Simulation summary

We ran PBEsol ΔSCF on r2SCAN+rVV10 geometries on a surface Zr atom (bonded to 6 O, and to C of the adsorbate; 1.6 Å below the adsorbate-free surface's top heavy atom) beside intact adsorbed CO on OH-terminated m-ZrO₂(-111) (4.5 bridging OH nm⁻²) (0.75 nm⁻² coverage) (remark: its lab check passed, but had no case like this; less sure for a transition metal in a compound) and found that its core-level Zr 3d5/2 binding-energy shift (relative to the substrate's own line) is -0.20 eV.